Calculated properties

Q: What does SG4 give for the (110) surface of Ir3Pt (P4/mmm) (5.8 Å film)?
A: The work function φ is 5.4 eV.

Q: What does MS1 give for the intermetallic NbCo4Al5 (110) surface (P4/mmm) (8.0 Å thick film)?
A: The work function φ is 4.6 eV.

Q: What does HSE06 hybrid DFT give for the intermetallic YAu2 (001) surface (I4/mmm) (4.5 Å thick film)?
A: The work function φ is 4.4 eV.

Q: What does GGA-PBEsol give for the (100) surface of CaPt2GeSi (P4/nmm) (12.7 Å film)?
A: The work function φ is 4.1 eV.

Task: estimate the HSE06 hybrid DFT result for the (100) surface of Mn3Al2B2 (Cmmm) (5.7 Å film) (remark: doubtful: the cells may differ in a second way, such as a distortion that only some of them made, so their differences needn't come from the stated change).
Answer: work function φ 4.1 eV

Q: What does r2SCAN+rVV10 give for the intermetallic Ti2Mo6Al (110) surface (C2/m) (8.3 Å thick film)?
A: The work function φ is 4.1 eV.

Q: What does GGA-PBEsol give for the (100) surface of Pt2CuGa (I4/mmm) (9.9 Å film)?
A: The work function φ is 5.0 eV.

Task: estimate the GGA-PBEsol result for the (11-20) surface plane of MgNi4P2 (magnesium nickel phosphide) (R-3m) (9.4 Å thick film).
Answer: work function φ 4.7 eV

Q: What does HSEsol give for the intermetallic W3Cr2 (101) surface (P4/mmm) (11.9 Å thick film)?
A: The work function φ is 4.4 eV.

Q: What does r2SCAN+SOC give for the (001) surface of TiGe (Cmcm) (16.5 Å film)?
A: The work function φ is 4.0 eV.

Q: What does GGA-PBEsol give for the intermetallic Ti2Pd2InBi (110) surface (I-42d) (4.4 Å thick film)?
A: The work function φ is 4.1 eV.

Q: What does SCAN+rVV10 give for the intermetallic TaFe (110) surface (Pm-3m) (10.7 Å thick film) (remark: doubtful)?
A: The work function φ is 4.6 eV.

Q: What does vdW-DF-C09 give for the intermetallic CoNi (10-11) surface (R-3m) (8.5 Å thick film)?
A: The work function φ is 4.7 eV.

Q: What does GGA-PBEsol give for the intermetallic Y3Pd2Al (110) surface (P4/mmm) (7.3 Å thick film)?
A: The work function φ is 3.5 eV.

Task: estimate the optB88-vdW result for the intermetallic Pt8Sn (100) surface (I4/mmm) (8.4 Å thick film).
Answer: work function φ 5.5 eV

Task: estimate the HISS result for the intermetallic Y2InSn2 (100) surface (P4/mbm) (3.9 Å thick film).
Answer: work function φ 4.7 eV

Q: What does r2SCAN meta-GGA give for the (110) surface of CeSi2 (I41/amd) (8.6 Å film)?
A: The work function φ is 3.7 eV.

Q: What does mBEEF give for the intermetallic MoPtNi2 (100) surface (I4/mmm) (9.3 Å thick film)?
A: The work function φ is 4.9 eV.

Q: What does optPBE-vdW give for the point defect Cl_S (site 1 of 3) in a sheet of S3 Se1 Zr2 (substitution level 1/18) (remark: doubtful)?
A: The work function φ is 5.2 eV.

Q: What does r2SCAN meta-GGA give for a (111) film of TaH2 (about 10 Å thick, with N for the outermost H)?
A: The work function φ is 5.1 eV.

Q: What does HSE06 hybrid DFT give for the intermetallic Nb6MoCr (100) surface (I4/mmm) (11.3 Å thick film) (remark: doubtful: the cells may be in different spin or electronic states, so their differences needn't come from the stated change)?
A: The work function φ is 4.5 eV.

Task: estimate the vdW-DF2 result for the (100) surface of HfMoGe (Pnma) (3.5 Å film).
Answer: work function φ 3.5 eV

Task: estimate the r2SCAN+SOC result for the (100) surface plane of LaPtGe3 (lanthanum platinum germanide) (I4mm) (6.7 Å thick film).
Answer: work function φ 4.0 eV

Q: What does DFT-LDA give for a sheet of Zr3TaSe8 (R-3m) (1 layer) (remark: doubtful)?
A: The work function φ is 5.3 eV.

Task: estimate the HLE16 result for the (110) surface plane of LiLuNiGe (lithium lutetium nickel germanide) (F-43m) (8.7 Å thick film).
Answer: work function φ 2.5 eV

Task: estimate the r2SCAN+SOC result for the (100) surface plane of MgLaRhGe2 (magnesium lanthanum rhodium germanide) (I-4m2) (6.2 Å thick film).
Answer: work function φ 3.7 eV

Q: What does GGA-PBEsol give for the (001) surface plane of Mg2Y6C (magnesium yttrium carbide) (C2/m) (11.4 Å thick film)?
A: The work function φ is 3.7 eV.

Task: estimate the GGA-PBEsol result for the intermetallic MoPd3 (11-20) surface (R-3m) (11.0 Å thick film).
Answer: work function φ 4.6 eV

Q: What does GGA-PBEsol give for the (100) surface plane of MoMn2B4 (molybdenum manganese boride) (Immm) (4.5 Å thick film)?
A: The work function φ is 5.0 eV.

Q: What does optB88-vdW give for the intermetallic WCo (11-20) surface (R-3m) (8.0 Å thick film)?
A: The work function φ is 3.9 eV.

Task: estimate the HISS result for the (100) surface plane of TiRuSi (titanium ruthenium silicide) (Pnma) (9.0 Å thick film).
Answer: work function φ 4.8 eV

Task: estimate the r2SCAN meta-GGA result for the (11-20) surface of TiNbMo4Ru2 (R-3m) (6.6 Å film).
Answer: work function φ 4.6 eV